First-principles data

| Formula | Space group | System | Method | Result |
|---|---|---|---|---|
| Fe₄Rh₅Zn (110) | P4/mmm, tetragonal | 6.3 Å slab | HSE06 | calculated band-gap energy 0.00 eV |
| Ti₄AuGaC₂ | P6̄m2, hexagonal | - | GGA-PBEsol | frequency of the lowest Γ-point optical mode (negative values denote imaginary frequencies) 56.88 cm⁻¹ |